Compound & Symmetry & Theory & Formation energy per atom [eV atom⁻¹] \\
\hline
MgYAu2Cd2 & P-3m1 & r²SCAN+D3(BJ)-ATM+SOC & -0.54 \\
Zn2Cl3Br & Pmm2 & PET-OMat-S+D3(BJ) (machine-learned potential) & -1.30 \\